RPBE ΔSCF on r²SCAN+rVV10 geometries predicts that a surface Mo atom (bonded to H and 10 Mo, and to 2 C of the adsorbate; 0.1 Å above the adsorbate-free surface's top heavy atom) beside intact adsorbed acetylacetone (enol) on bare Mo(110) (coverage 0.89 per nm²) (remark: its lab check passed, but had no case like this) has a Mo 3d5/2 core-level binding energy relative to E_F (calibrated against one experimental peak) of 227.78 eV and a binding energy offset of the molybdenum 3d5/2 photoemission peak from the substrate's own peak of -0.11 eV.